Calculations on the ligand transfer F* + Hhfac → hfac* + HF, which hands hfac to a top Zn atom (originally bonded to 4 F and 1 O) on fluorinated wurtzite ZnO(10$\bar{1}$0) with 11.9 F/nm² (1.34 nm² cell) with RPBE//r2SCAN+rVV10 (remark: r2SCAN+rVV10 missed its lab check on barriers; a lower path may exist; the saddle may be that of another motion; the surface is metastable, as it has a lower form) yield a reaction barrier with respect to the adsorbed reactant of -0.04 eV, an E$_{TS}$ relative to the separated reactants of 0.63 eV, a reverse barrier from the adsorbed products of -0.34 eV and an overall activation energy with desorption included, taken as the largest climb from any state to a later one of 0.97 eV.

With r2SCAN+rVV10, we obtain for the reaction SiCl2(g) → SiCl2* (addition to dangling bonds; one Si atom bonds to the bare site) at a bare Si atom on 4H-polytype SiC(11$\bar{2}$0) otherwise covered by H (a neighbouring C bears H, 1.07 nm² cell) (remark: this method missed its lab check on barriers; no saddle was found) an activation energy from the start of the reaction path of 0.00 eV.

With r2SCAN+rVV10, we obtain for the reaction C (adatom) + Si (top layer) → C (top layer) + Si (adatom) (an adatom's exchange into the top layer) on bare Si$_{0.75}$Ge$_{0.25}$(001)-2×1 surface, epitaxially strained to silicon (−1.0%) (2.36 nm² cell) (remark: not checked against measurements; one random arrangement of the alloy) an activation energy barrier (E$_{a}$) of 1.05 eV and a reverse activation energy of 1.18 eV.

Calculations on the reaction Ge-S + H2O → Ge-OH + H-S of one molecule with one Ge-S bond in GeS$_{2}$ in non-crystalline form (at one 2.23 Å bond picked as typical, with the attacked Ge bonded to 4 S, and the leaving S to 2 Ge at an angle of 109° to the bond) with r2SCAN+rVV10 (remark: barely checked against measurements; a learned potential made the glass; other bonds change too; probably about 0.2 eV too low, to judge by coupled cluster on molecules; includes the molecule's move from another atom, where it may react more easily) yield a barrier height from the molecule's lowest-energy configuration adjacent to the bond of 1.04 eV.

Calculations on the reaction C2H5O* → C2H4 + O* + H* at a full inhibitor layer of ethanol (bound by EtOH + OH* → C2H5O* + H2O; 3.4 per nm²) on a-WO$_{3}$ surface (4.1 OH nm⁻²) representing the native oxide of tungsten (1.46 nm² cell) with ωB97M-V//r2SCAN+rVV10 (remark: r2SCAN+rVV10 missed its lab check on layers' densities and losses; a lower path may exist; may be too low, as electrons probably enter the slab's coarsely sampled conduction band; one patch of a glass that a learned potential made) yield a kinetic barrier of 2.08 eV.

Calculations on the reaction SiH2* → SiH* + H* (decomposition of an adsorbed fragment; the group's H moves to a surface Ge atom that is bonded to its site) bridging neighbouring atoms of two dimers in one row (Ge and Ge) on otherwise clean Ge(001)-2×1, strained by −1.5% in its plane (2.48 nm² cell) with r2SCAN+rVV10 (remark: this method missed its lab check on barriers) yield an activation energy barrier (E$_{a}$) of 1.15 eV and a reverse activation energy of 0.72 eV.

Calculations on the reaction Ge-H* + BuSH → Ge-SBu* + H2 (BuSH = butanethiol) on Si0.5Ge0.5(100)-(2×1), with one H on each dimer atom (1.22 nm² cell) with r2SCAN+rVV10 (remark: this method missed its lab check on barriers; one random arrangement of the alloy) yield an energy barrier with respect to the adsorbed state of 1.70 eV and an apparent activation energy relative to the separated reactants of 1.31 eV.

With optB88-vdW//r2SCAN+rVV10, we obtain for the reaction OH* + BuSH → SBu* + H2O (BuSH = butanethiol) on amorphous SiO$_{2}$ with 4.1×10¹⁴ OH/cm² (1.45 nm² cell) (remark: r2SCAN+rVV10 missed its lab check on barriers; one patch of a glass that a learned potential made; the slab has a lower form) an energy barrier with respect to the adsorbed state of 1.62 eV and an apparent activation energy relative to the separated reactants of 0.47 eV.